First-principles data

compound  space group  theory  result
zinc imide  P4/nmm, No. 129  HSE06  computed electronic band gap 2.37 eV
LiCaFeAs2 (lithium calcium iron arsenide)  P4/nmm, No. 129  PBEsol  enthalpy of formation -0.71 eV per atom